{"formula": "tetragonal AgAu", "sg": "P4/mmm", "xc": "WC", "remark": "doubtful: it includes the strain energy of another functional's geometry", "energy of mixing from Ag and Au in the Fm-3m structure [meV/atom]": -62.77}